First-principles data

## the aqueous conversion of [Al(C2H4NO2)(OH)(H2O)3]⁺ (octahedral, singlet, ligand bound by 1 amine N and 1 carboxyl O) to [Al(C2H5NO2)(OH)2(H2O)3]⁺ (octahedral, singlet, ligand bound by 1 carboxyl O, protonated at amine N), balanced by liquid water; ligand, in any protonation state: glycinate
r²SCAN-D4/SMD//B3LYP-D4 with no outer waters results
remark: not checked against measurements
ΔG° at 25 °C: 14.8 kJ/mol

## HF adsorbed on chlorinated α-Al2O3(0001), with 5.1 terminal Cl and 5.1 bridging OH per nm², coverage 0.73 per nm², intact
RPBE-D3//r²SCAN+rVV10 results
remark: not checked against measurements
E_ads (negative for stable adsorption): -0.33 eV

## Si–N bond cleavage in Si(NHSiH₃)₂(OH)-NHSiH₃ (a silicon nitride cluster model) by HF₂⁻ with NH₄⁺ in aqueous solution, associative mechanism, 3 additional explicit waters, preformed etchant complex at 1 mol/L
ωB97M-V/SMD//B3LYP-D4 results
remark: this method missed its lab check; ωB97M-V's Si-N barriers are far below those from measured etch rates
gas-phase electronic contribution to the activation free energy at 25 °C: -16.2 kJ/mol
solvation part of ΔG_act (continuum model, T = 25 °C): -1.4 kJ/mol
zero-point energy contribution to the Gibbs free energy of activation at 25 °C: 17.3 kJ/mol
thermal enthalpy term ΔH‡_therm of the Gibbs energy of activation at 25 °C: -2.1 kJ/mol
entropy term (-TΔS) of the free energy barrier at 25 °C: 59.6 kJ/mol

## incoming O atom adsorbed on Ru(0001) with 7.9 CO per nm² already on the surface, slab area 1.02 × 10⁻¹⁴ cm² per cell
optB88-vdW//rev-vdW-DF2 results
remark: the same calculation in rev-vdW-DF2 missed its lab check on clean surfaces
formation energy ΔEf with respect to gaseous H₂O and H₂: -0.24 eV
E_ads − E_ads(clean surface), positive if weaker: 0.45 eV

## amorphous multicomponent oxide with In, Ga and Zn cations in a mole ratio of 1:2:1, In atom (neighbours O at 2.11, 2.19, 2.19, 2.26, 2.29 and 2.35 Å; nearest metal Ga at 3.12 Å; 4.2 Å from the defect) at an O vacancy holding one H (charge 0; as H on metal; the missing O was bonded to 1 In and 2 Ga; nearest metals In at 1.7 Å, Ga at 1.8 Å, In at 2.7 Å, Ga at 2.8 Å and Ga at 3.3 Å)
LAK on r²SCAN geometries results
remark: a learned potential made the glass; it may ionize in a larger cell; this form is never the stable one in HSE06
s-orbital spin population in the atom's PAW sphere: 0.005 electrons
p component of the local spin magnetization in the PAW sphere: 0.002 electrons
d-orbital spin population in the atom's PAW sphere: 0.000 electrons

## 3C-CSi (F4̄3m), lead replacing silicon, neutral charge state, defect density 1×10²⁰ cm⁻³
r²SCAN + T-matrix and Boltzmann transport results
remark: this method missed its lab check
200 K lattice thermal conductivity: 206 W/m·K
400 K lattice thermal conductivity: 148 W/m·K
600 K lattice thermal conductivity: 112 W/m·K

## zincblende GaP (F4̄3m), oxygen replacing phosphorus, charge 0, spin 1/2, about C3v symmetry, nucleus: Ga with 3 P at 2.36 Å, with the most spin
PBEsol on HSE06 geometries results
remark: the isotropic part lacks core polarization
⁶⁹Ga isotropic hyperfine coupling: 1204 MHz
axial hyperfine coupling constant b of ⁶⁹Ga (with A∥ = a + 2b): 64.6 MHz

## free-standing (1̄01) slab of monoclinic (P21/c) HfO₂ with 8 cation layers, HCl coverage of 3 per 35 Å² on each side
r²SCAN+rVV10 results
remark: not checked against measurements
surface stress along the 5.18 Å cell edge (tensile positive): 0.85 N/m
surface stress perpendicular to the 5.18 Å cell edge (tensile positive): -0.22 N/m
absolute shear surface stress along the 5.18 Å lattice vector: 0.01 N/m

## gas-phase reaction WCl5(SH) → WCl5 + SH
a collision-limit estimate on r²SCAN-D4//PBE0-D3(BJ) results
remark: not checked against measurements; spin-orbit coupling is treated only roughly
upper limit of log10 k∞ (k∞ in s⁻¹) at 200 °C: 0.0
upper limit of log10 k∞ (k∞ in s⁻¹) at 300 °C: 3.1
upper limit of log10 k∞ (k∞ in s⁻¹) at 400 °C: 5.2

## MoSi₂ thermal ALD with alternating MoCl₄ and SiH₃N(CH₃)₂ pulses, MoCl₄ first, on Si-terminated tetragonal MoSi₂(112), doses: 10 Pa for 2 s then 100 Pa for 10 s, with 5 s purges
a mean-field microkinetic model on r²SCAN+rVV10//rev-vdW-DF2 (worse than guessing on published processes) results
remark: this model missed its lab check; some by-products' volatility is assumed; saturation is unsure, as dense layers rebuild the surface; no growth of MoSi2; that may be false, as this functional puts deposition too far uphill; not yet steady
net per-cycle Mo growth at 200 °C: 0.0086 atoms/nm²
net per-cycle Si growth at 200 °C: 0.00 atoms/nm²

## formation of HCl and SiCl₂(OH)₂ from H₂O and SiCl₃(OH) in aqueous solution, 1 M in pure H2O, no dissociation, no explicit solvent waters
ωB97M-V/SMD//B3LYP-D4 results
remark: checked against only a few measurements
ΔrG(25 °C): -23.2 kJ/mol
electronic reaction energy: -10.7 kJ/mol

## adsorbed H atom adjacent to vanadium substituting for W in an isolated 2H-WS₂ monolayer
HSE06 results
remark: the same atoms are lower as another defect; such sites, shapes and spins missed their lab check
net spin magnetic moment (q = -1): 1 Bohr magnetons
shortest V–S bond length, charge state -1: 2.32 Å
Bader partial charge on the V atom, cell charge -1: 1.42 e
shortest H–S bond length, charge state -1: 1.37 Å
Δz of H above the outermost atomic plane (q = -1): 1.05 Å
Bader partial charge on the H atom, cell charge -1: 0.01 e

## SiF₄* on the Ni-terminated δ-Ni₂Si(100) surface (axes b < a < c)
optB88-vdW//rev-vdW-DF2 results
remark: the same calculation in rev-vdW-DF2 missed its lab check
adsorption energy (negative values indicate binding): -0.34 eV
ΔEf (vs. HF(g), SiH₄(g), H₂(g)): -5.69 eV

## amorphous multicomponent oxide with In, Ga and Zn cations in a mole ratio of 1:4:1, O atom (bonded to 3 Ga; 2.50 Å from the defect) at an O vacancy holding one H (charge -1; as H on metal; the missing O was bonded to 1 In and 2 Ga; nearest metals Ga at 1.7 Å, In at 1.8 Å, Ga at 2.3 Å, Ga at 3.2 Å and Ga at 3.3 Å)
r2SCAN results
remark: not checked against measurements; a learned potential made the glass; metals trap two of the electrons, and in HSE06 such forms are almost never as stable as charge +1; without the cell's charged background, about 0.2 eV higher per unit of positive charge; with the core hole its sign may differ
initial-state O 1s core-level shift (CLS) from the mean O binding energy in the defect-free film: 0.31 eV
O 1s binding energy shift in the initial-state approximation, relative to the same atom without the defect: -0.23 eV

## amorphous InZnO_x (In/Zn = 1/2), O atom (bonded to 1 In and 3 Zn; 2.53 Å from the defect) at interstitial H (charge -1; as H on metal; nearest metals Zn at 1.7 Å, Zn at 1.7 Å, Zn at 1.8 Å, Zn at 2.8 Å and In at 3.2 Å)
LAK on r²SCAN geometries results
remark: such values missed their lab check; a learned potential made the glass; it may ionize in a larger cell; usually not the lowest form at this charge
¹⁷O QCC (C_Q): 2.51 MHz

## O₆Pb₂TiZr (R3m), tin replacing titanium
DD-RSH-CAM results
d_min(Sn–O), q = +1: 2.02 Å
displacement of Sn from the lattice site in charge state +1: 0.12 Å
d_min(Sn–O), q = 0: 2.02 Å
displacement of Sn from the lattice site in charge state 0: 0.09 Å